| Formula | Space group | System | Functional | Remark | Result | lab value |
|---|---|---|---|---|---|---|
| Nb5Si3 | P63/mcm | Sb substituting for Nb (8-fold site), 1 in 20 | HSE12s | - | average DOS within approximately ±0.4 eV of the Fermi level 0.537 states/eV per atom | - |
| Ni3Si | I4/mmm | - | HSE03 | - | calculated VBM–CBM gap 0.00 eV | Ni3Si (Pm-3m): band gap = 0 eV (metallic, no gap) |
| reidite (ZrSiO4) | - | Mg substitutional on Zr, 1 in 8 | DFT (PBEsol) | - | substitution energy 7.52 eV | - |
| SrCaNF(11-20) | R3m | 5.4 Å film | hybrid DFT (HSE06) | - | calculated VBM–CBM gap 1.00 eV | - |
| Cs3RbPd2H4 | Amm2 | - | DFT (r2SCAN) | - | θ_D from elastic constants 125.4 K | - |
| Mo2Ta3NbAl2C6 | Pm | - | BEEF-vdW | doubtful: it includes the strain energy of another functional's geometry | mixing enthalpy with respect to R3m MoNb2AlC3 and R3m MoTa2AlC3 -5.384 meV/atom | - |
| Mg2MnCl6 | C2/m | sheet, 1 layer | hybrid DFT (HSE06) | - | calculated VBM–CBM gap 4.98 eV | - |
| VOF2 | Imm2 | sheet, 1 layer | BEEF-vdW | - | VBM depth below vacuum 7.16 eV | - |
| Rh2Al3 | P-3m1 | neutral Al vacancy (6-fold site), 30-atom cell, Al-rich | DFT (r2SCAN) | - | energy of formation 3.04 eV | - |
| Pt2Cu5 | C2/c | - | hybrid DFT (HSE06) | - | average DOS within approximately ±0.4 eV of the Fermi level 0.243 states/eV per atom | - |
| AuCu7 | Fm-3m | neutral Au vacancy, 32-atom cell | SOGGA | - | average DOS within approximately ±0.4 eV of the Fermi level 0.316 states/eV per atom | - |
| ordered SnTe0.25S1.75 | Fmm2 | - | r2SCAN+D3(BJ) | - | average bond length from Te to its 2 closest atoms 2.729 angstrom | - |